DFT results

Task: estimate the PBE+D3(BJ)-ATM result for Si replacing As in SrAuAs [Cmcm] (ε_biaxial = +3%, strain plane (10-10) in the ordered-cell basis, doping level 1/8) (remark: doubtful).
Answer: total magnetic moment per cell 0.107 μB and largest atomic spin magnetic moment 0.009 μB

Task: estimate the DFT-LDA result for Mn3Co3AsP2 [P-62m].
Answer: mean density of states in a window of roughly ±0.4 eV centred on EF 0.780 states/eV per atom, spin polarization around the Fermi energy -22.93 % and largest atomic spin magnetic moment 2.659 μB

Task: estimate the r²SCAN result for the (11-20) surface of PdAu [R-3m] (8.5 Å film).
Answer: mean density of states in a window of roughly ±0.2 eV centred on EF 0.930 states/eV per atom

Q: What does GGA-PBEsol give for the (110) surface of zinc-blende GaN [F-43m] (11.1 Å film)?
A: The E_surf is 2.0 J/m2.

Task: estimate the r2SCAN+rVV10 result for montroydite (mercury(II) oxide).
Answer: calculated largest eigenvalue gap in the neighborhood of the Fermi level 1.496 eV and calculated occupied-unoccupied gap 1.496 eV
Experimentally, it has a band gap of 1.9 eV (montroydite).

Task: estimate the DFT-LDA result for the (11-20) face of GaAl2P3 [P3m1] (3.8 Å thick film).
Answer: ionization potential 6.0 eV

Q: What does r²SCAN give for S replacing Br in gold monobromide [P42/ncm] (+1.2% (001) epitaxial strain, dopant fraction 1/16) (remark: doubtful: the moment doesn't fit the electron count, so bands are partly filled on this k-mesh)?
A: The total magnetic moment per cell is 0.880 μB and the largest atomic spin magnetic moment is 0.345 μB.

Q: What does GGA-PBE give for a (110) film of TaB (about 11 Å thick)?
A: The unit cell dimension a is 3.249 Å, the b-axis lattice constant is 4.595 Å, the mean distance to the closest neighbouring atom is 2.257 Å and the thickness d from the bottommost to the topmost atom is 9.842 Å.

Task: estimate the HSE06@PBE result for zinc blende ZnTe.
Answer: calculated energy band gap 1.9 eV
In the lab, it shows a band gap of 2.28 eV (cubic, 300 K, direct).

Task: estimate the rVV10 result for a neutral Se monovacancy (site 3 of 5) in W4Se5Te3 [P1] (periodic cell with 24 atoms).
Answer: average outward displacement of the defect's nearest neighbors -0.111 Å and largest host-atom relaxation distance 0.191 Å

Q: What does HSE06@PBE give for a freestanding sheet of arsenic tritelluride?
A: The electron affinity is 3.4 eV.

Q: What does GGA-PBEsol give for the (11-20) face of NaBiSSe [R3m] (8.3 Å thick film)?
A: The electron affinity is 3.2 eV.

Q: What does HSE give for the (001) surface of rock-salt PbTe [Fm-3m] (16.1 Å film)?
A: The ionization potential is 4.8 eV.
In the lab, PbTe (Fm-3m) shows an ionisation energy of 5 eV (photoemission threshold).

Task: estimate the r2SCAN+rVV10 result for a freestanding sheet of Mo2Te3S [Cm] (3 monolayers) (remark: doubtful).
Answer: ionization potential 4.1 eV

Task: estimate the GGA-PBE result for the (001) face of chromium monosilicide [P213] (9.1 Å thick film) (remark: doubtful: it includes the strain energy of another functional's geometry).
Answer: E_surf 2.3 J/m2

Task: estimate the MACE-MPA-0 (machine-learned potential) result for the (110) face of Mg2CeLa [Fm-3m] (5.4 Å thick film).
Answer: E_surf 0.7 J/m2

Q: What does GGA-PBE give for the (110) face of tantalum metal [Im-3m] (20.9 Å thick film)?
A: The vacuum work function is 4.7 eV.
As measured, it has a work function of 4.8 eV (single crystal, (110) face, linear temperature fit extrapolated to 0 K, thermionic emission).

Task: estimate the GGA-PBEsol result for the (11-20) face of 4H-zinc sulphide (7.6 Å thick film).
Answer: ionization potential 6.2 eV
As measured, ZnS (phase not stated) has an ionisation energy of 7.5 eV.

Task: estimate the DFT-LDA result for the (100) face of Si2GeSn [Pmma] (hydrogen-terminated film, 4.0 Å thick).
Answer: electron affinity 3.7 eV

Q: What does GGA-PBE give for the (11-20) face of RbLi2H3 [P-3m1] (5.0 Å thick film) (remark: doubtful: the cells may differ in a second way, such as a distortion that only some of them made, so their differences needn't come from the stated change)?
A: The electron affinity is 1.2 eV.

Q: What does PW91 give for the (11-20) face of Si2CGe [R3m] (5.3 Å thick film)?
A: The mean density of states in a window of roughly ±0.2 eV centred on EF is 0.469 states/eV per atom.

Q: What does GLLB-SC give for a sheet of 3R-MoTe2 [R3m] (2 layers)?
A: The calculated energy band gap is 1.4 eV.
Experimentally, MoTe2 (phase not stated) has an optical gap of 1.1 eV (monolayer, approximate optical transition energy).

Task: estimate the GGA-PBE result for the (110) surface of TiCoNiAl [P4mm] (4.2 Å film).
Answer: mean density of states in a window of roughly ±0.2 eV centred on EF 0.732 states/eV per atom

Q: What does GGA-PBE give for a neutral Hf monovacancy (site 2 of 2) in Hf3ZrSe8 [C2/m] (relative to the pure elements, supercell of 24 atoms) (remark: doubtful: it includes the strain energy of another functional's geometry)?
A: The ΔEf is 7.1 eV.